Calculated properties

## F9 Mn1 Ti2 in P-3m1, No. 164
r2SCAN+rVV10 results
maximum atom-resolved spin moment: 4.388 μB

## Ba3 Fe2 O9 Ti1 in P-3m1, No. 164
rSCAN results
maximum atom-resolved spin moment: 3.703 μB